DFT results

crystal & space group & theory & range-separation parameter [Å⁻¹] \\
\hline
AgBSe$_2$ & I-42d & a fit to the RPA's screening (on r²SCAN's bands) & 1.30 \\
barium zinc oxysulfide (BaZnOS) & Cmcm & a fit to the RPA's screening (on r²SCAN's bands) & 1.32 \\
cubic potassium hexachlorostannate & - & a fit to the RPA's screening (on r²SCAN's bands) & 1.29 \\
NaAl$_3$P$_2$Se$_2$ & P-4m2 & a fit to the RPA's screening (on r²SCAN's bands) & 1.16 \\
Mg$_2$AlTaO$_6$ & R3 & a fit to the RPA's screening (on r²SCAN's bands) & 1.45 \\
ordered In$_{0.25}$Ga$_{0.75}$N & Pmn2$_1$ & a fit to the RPA's screening (on r²SCAN's bands) & 1.39 \\
chalcopyrite copper gallium sulfide & I-42d & a fit to the RPA's screening (on r²SCAN's bands) & 1.30 \\
Ba4CdZnP4 & Cm & a fit to the RPA's screening (on r²SCAN's bands) & 1.19 \\
Na$_4$HgAs$_2$ & R-3m & a fit to the RPA's screening (on r²SCAN's bands) & 1.02 \\
Ca$_2$AsCl & R-3m & a fit to the RPA's screening (on r²SCAN's bands) & 1.21 \\